{"formula": "GaSF", "sg": "R3m", "case": "sheet, 4 layers", "xc": "rVV10", "remark": "doubtful", "workfunction [eV]": 3.39}